| Compound | Space group | Method | Remark | Magnetic moment [μB per atom] |
|---|---|---|---|---|
| Ti5CrN6 | No. 12 | DFT-r2SCAN | - | 0.00 |
| Ga2S3 | No. 21 | DFT-r2SCAN | - | 0.00 |
| ZnLa2SiN4 | No. 82 | DFT-HSE06 | - | 0.00 |
| Zn2Ni8N3 | No. 65 | DFT-r2SCAN | - | 0.00 |
| Ruddlesden-Popper Ti3Ca4O10 | - | DFT-HSE06 | - | 0.00 |
| Ti3Zn4Ge3O16 | No. 155 | DFT-HSE06 | - | 0.00 |
| Al2GaIr4KGe | No. 129 | DFT-r2SCAN | - | 0.00 |
| HgSe | No. 62 | rev-vdW-DF2 | - | 0.00 |
| InAuO2 | No. 166 | r²SCAN+rVV10 | - | 0.00 |
| TiInTl3GeO10 | No. 6 | DFT-HSE06 | - | 0.00 |
| Bi6Sr4Se13 | No. 11 | r²SCAN+rVV10 | - | 0.00 |
| V5Ge3 | P63/mcm | DFT-r2SCAN | - | 0.20 |
| MoMnN2 | No. 194 | DFT-r2SCAN | - | 0.00 |
| HgV4C2 | No. 164 | DFT-r2SCAN | the magnetic order is undecided | 0.06 |
| cupromolybdite (Mo2Cu3O9) | - | DFT-r2SCAN | - | 0.00 |
| Nb3Sc2Si4 | No. 62 | DFT-r2SCAN | - | 0.00 |
| Mo10Ti3KS26 | No. 174 | DFT-r2SCAN | the magnetic order is undecided | 0.07 |
| Zr3Hf6ScN12 | No. 10 | DFT (LDA) | - | 0.00 |
| Ti6Al6Mg11O32 | No. 12 | DFT-HSE06 | - | 0.00 |
| Ni7In4 | P63/mmc | DFT-r2SCAN | - | 0.00 |
| MgCaTe2 | No. 122 | DFT-HSE06 | - | 0.00 |
| Sc2Cd3Sn3 | P63/mcm | DFT-r2SCAN | - | 0.00 |
| NbHfC2 | No. 166 | DFT-r2SCAN | - | 0.00 |
| ReOs3Ir3 | R3m | DFT-r2SCAN | - | 0.00 |